{"compound": "W3Te4", "system": "(10-11) film, about 14 Å thick, with Se for the outermost Te", "method": "DFT (PBEsol)", "work function [eV]": 4.87}
{"compound": "CaCsCO3F", "space_group": "P-62m, no. 189", "system": "germanium substitutional on carbon (site 2 of 2), on 1 of 6 sublattice sites", "method": "rMS-RPBEl", "remark": "doubtful: it includes the strain energy of another functional's geometry", "substitution energy [eV]": 1.61}
{"compound": "ordered AgCd0.5Hg1.5AlS4", "space_group": "C2, no. 5", "method": "PET-OMat-S (machine-learned potential)", "volume [Å³/atom]": 24.4}
{"compound": "Ca6SSe3Te2", "space_group": "C2/m, no. 12", "method": "r2SCAN meta-GGA", "calculated band gap [eV]": 2.07}
{"compound": "(100) Co3Fe5 surface", "space_group": "I4/mmm, no. 139", "system": "thickness t = 5.9 Å", "method": "HISS", "calculated band gap [eV]": 0.00}
{"compound": "wurtz-stannite CdAg2GeS4", "method": "OFR2", "remark": "doubtful: it includes the strain energy of another functional's geometry", "energy of formation [eV/atom]": -0.41}
{"compound": "G-phase Al12Mn", "system": "zinc substitutional on manganese, on 1 of 4 sublattice sites", "method": "r2SCAN meta-GGA", "density of states within about 0.4 eV of the Fermi level [states/eV per atom]": 0.337}
{"compound": "Li2BaCaP2", "space_group": "P-3m1", "system": "(11-20) surface, 4.4 Å film", "method": "HSE06 hybrid DFT", "calculated band gap [eV]": 1.26}
{"compound": "Ga2ZnSiAs4", "space_group": "I-42m, no. 121", "system": "germanium substitutional on gallium, on 1 of 10 sublattice sites", "method": "MACE-MPA-0 (machine-learned potential)", "substitution energy [eV]": 0.79}
{"compound": "(010) Pd5Mo surface", "space_group": "Cmmm, no. 65", "system": "thickness t = 5.8 Å", "method": "r2SCAN+SOC", "density of states within about 0.2 eV of the Fermi level [states/eV per atom]": 0.991}
{"compound": "(10-11) Sn4ZnCo2 surface", "space_group": "R-3m, no. 166", "system": "thickness t = 10.8 Å", "method": "HSE06 hybrid DFT", "density of states within about 0.2 eV of the Fermi level [states/eV per atom]": 0.407}
{"compound": "FeAsTe", "space_group": "P21/c", "system": "(100) surface, 11.2 Å film", "method": "HSE06 hybrid DFT", "calculated band gap [eV]": 1.47}
{"compound": "Cu5Mg", "space_group": "F-43m, no. 216", "system": "neutral magnesium-on-copper antisite defect (6-fold site), 48-atom supercell, Cu-rich conditions", "method": "r2SCAN+D4", "defect formation energy [eV]": 0.37}
{"compound": "Li2Ba2SbBi", "space_group": "P-6m2, no. 187", "system": "nickel substitutional on lithium (next to 3 Bi), on 1 of 8 sublattice sites", "method": "PBEsol+U", "net spin moment of the cell [μB]": 1, "largest spin moment on one atom [μB]": 0.760}
{"compound": "Nb4TaAlMo2", "space_group": "P4/mmm", "method": "RPA@r2SCAN", "energy of mixing from Nb2AlMo and Nb2TaMo in the Fm-3m structure [meV/atom]": -20.48}
{"compound": "Ta3V3O13", "space_group": "Cm", "system": "S substituting for O (site 12 of 13), 1 in 26", "method": "sX-LDA", "remark": "doubtful: the cells may differ in a second way, such as a distortion that only some of them made, so their differences needn't come from the stated change", "calculated widest gap near the Fermi level [eV]": 2.809, "calculated gap between filled and empty levels [eV]": 2.809}
{"compound": "(10-10) Hf2ScN3 surface", "space_group": "P-3m1, no. 164", "system": "thickness t = 11.0 Å", "method": "r2SCAN+SOC", "work function [eV]": 4.18}
{"compound": "WC-type NbN", "space_group": "P-6m2", "method": "HSE06 hybrid DFT", "density of states within about 0.4 eV of the Fermi level [states/eV per atom]": 0.053}
{"compound": "(110) magnesium tin nitride surface", "space_group": "I-42d, no. 122", "system": "thickness t = 8.5 Å", "method": "TPSS", "remark": "doubtful: it includes the strain energy of another functional's geometry", "surface energy [J/m2]": 1.68}
{"compound": "Ti6GaN", "space_group": "R-3", "system": "(11-20) surface, 3.8 Å film", "method": "r2SCAN meta-GGA", "calculated band gap [eV]": 0.00}
{"compound": "Sc2SbS", "space_group": "R3m, no. 160", "method": "PET-OMAD-S (machine-learned potential)", "elastic constant C44 [GPa]": 66.51, "Poisson's ratio (Hill average)": 0.289, "longitudinal speed of sound in a polycrystal [km/s]": 5.262, "transverse speed of sound in a polycrystal [km/s]": 2.865, "elastic Debye temperature [K]": 348.4}
{"compound": "(100) InNi8 surface", "space_group": "I4/mmm, no. 139", "system": "thickness t = 7.6 Å", "method": "BEEF-vdW", "density of states within about 0.2 eV of the Fermi level [states/eV per atom]": 1.644, "spin polarisation near the Fermi level [%]": -77.62, "largest spin moment on one atom [μB]": 0.708}
{"compound": "NbRh", "system": "(001) film, about 11 Å thick, with V for the outermost Nb", "method": "optB86b-vdW+SOC", "net moment [μB/atom]": 0.28}
{"compound": "La4Sr", "space_group": "I4/mmm, no. 139", "method": "HSE06 hybrid DFT", "density of states within about 0.4 eV of the Fermi level [states/eV per atom]": 1.243}
{"compound": "Pt2SnO6", "space_group": "C2/m, no. 12", "method": "HSE06+D3(BJ)", "calculated band gap [eV]": 3.21}
{"compound": "TiNb2Hf4C7", "space_group": "Imm2, no. 44", "system": "nitrogen substitutional on carbon (site 3 of 7), on 1 of 14 sublattice sites", "method": "PET-OMat-S (machine-learned potential)", "substitution energy [eV]": -2.09}
{"compound": "Sr2ZrAlO6", "space_group": "Fm-3m", "system": "neutral Zr-on-Sr antisite, 30-atom cell", "method": "r2SCAN meta-GGA", "density of states within about 0.4 eV of the Fermi level [states/eV per atom]": 0.391}
{"compound": "ordered YTe0.5Se0.5", "space_group": "R3m, no. 160", "system": "chlorine substitutional on selenium, on 1 of 7 sublattice sites", "method": "HSE06 hybrid DFT", "substitution energy [eV]": 1.88}
{"compound": "(001) CoYGe2 surface", "space_group": "Cmcm, no. 63", "system": "thickness t = 6.1 Å", "method": "HSE06 hybrid DFT", "calculated band gap [eV]": 0.00}
{"compound": "Mn6Rh5Pd", "space_group": "Cmmm", "system": "(010) surface, 19.1 Å film", "method": "DFT (PBEsol)", "surface energy [J/m2]": 2.24}
{"compound": "GaAlS2Se", "space_group": "Cm", "system": "(010) surface, 7.5 Å film", "method": "HSE06 hybrid DFT", "calculated smallest direct gap [eV]": 3.092}
{"compound": "Rb2AsH", "space_group": "Cmcm, no. 63", "system": "potassium substitutional on rubidium, on 1 of 16 sublattice sites", "method": "DD-RSH-CAM", "calculated widest gap near the Fermi level [eV]": 2.561, "calculated gap between filled and empty levels [eV]": 2.561}